Computed values

Q: What does OFR2 give for VFe4Pd (space group F-43m) (remark: doubtful)?
A: The formation energy from the elements is -0.05 eV atom⁻¹.

Q: What does hybrid DFT (HSE06) give for VNb2N3 (space group Cm) (remark: doubtful: it includes the strain energy of another functional's geometry)?
A: The formation energy from the elements is -1.25 eV atom⁻¹.

Task: estimate the LAK result for tetragonal Ca-Mg-Y-Zn compound CaMgYZn (space group P4mm, #99) (remark: doubtful: it includes the strain energy of another functional's geometry).
Answer: formation energy from the elements -0.19 eV atom⁻¹

Q: What does SCAN+rVV10 give for monoclinic In<sub>3</sub>SiCN<sub>3</sub> (space group Pm, #6)?
A: The formation energy from the elements is -0.19 eV atom⁻¹.

Task: estimate the hybrid DFT (HSE06) result for hexagonal Au-In-Sn compound AuInSn (space group P6<sub>3</sub>mc, #186) (remark: doubtful: it includes the strain energy of another functional's geometry).
Answer: formation energy from the elements -0.10 eV atom⁻¹

Q: What does PET-OMat-S (machine-learned potential) give for orthorhombic MgZn<sub>2</sub>Se<sub>2</sub>Te (space group Cmc2<sub>1</sub>, #36)?
A: The formation energy from the elements is -0.80 eV atom⁻¹.

Q: What does PET-OMat-S (machine-learned potential) give for tetragonal Au<sub>2</sub>MgZnAs<sub>2</sub> (gold magnesium zinc arsenide) (space group P-4m2, #115) (remark: doubtful: it relaxed to a cell whose proportions differ from the given one's by over 8%)?
A: The formation energy from the elements is -0.12 eV atom⁻¹.

Task: estimate the DFT (r2SCAN) result for tetragonal Y<sub>4</sub>P<sub>3</sub>Se (space group I4/mmm, #139).
Answer: formation energy from the elements -2.00 eV atom⁻¹

Q: What does PET-OMat-S (machine-learned potential) give for tetragonal Hf<sub>3</sub>NbC<sub>2</sub>N<sub>2</sub> (space group P4/mmm, #123)?
A: The formation energy from the elements is -1.31 eV atom⁻¹.

Task: estimate the AM05 result for orthorhombic Al<sub>3</sub>AsSb<sub>2</sub> (space group Pmm2, #25) (remark: doubtful: it includes the strain energy of another functional's geometry).
Answer: formation energy from the elements -0.16 eV atom⁻¹

Q: What does hybrid DFT (HSE06) give for tetragonal Ta-Ir-Co-Ni compound TaIrCoNi (space group I-4m2, #119)?
A: The formation energy from the elements is -0.41 eV atom⁻¹.

Task: estimate the rSCAN result for rhombohedral LiClF<sub>2</sub> (space group R-3m, #166) (remark: doubtful: it includes the strain energy of another functional's geometry).
Answer: formation energy from the elements -1.72 eV atom⁻¹

Q: What does DFT (r2SCAN) give for tetragonal Mg<sub>2</sub>LaNbO<sub>6</sub> (magnesium lanthanum niobium oxide) (space group I4/m, #87)?
A: The formation energy from the elements is -2.60 eV atom⁻¹.

Q: What does hybrid DFT (HSE06) give for monoclinic Mo-Ni compound Mo<sub>3</sub>Ni<sub>2</sub> (space group C2/m, #12)?
A: The formation energy from the elements is 0.09 eV atom⁻¹.

Q: What does OFR2 give for trigonal Ta<sub>3</sub>NbTi<sub>2</sub>C<sub>6</sub> (tantalum niobium titanium carbide) (space group P3m1, #156)?
A: The formation energy from the elements is -0.85 eV atom⁻¹.

Task: estimate the hybrid DFT (HSE06) result for triclinic SnPbGeCSi<sub>8</sub> (space group P1, #1).
Answer: formation energy from the elements 0.26 eV atom⁻¹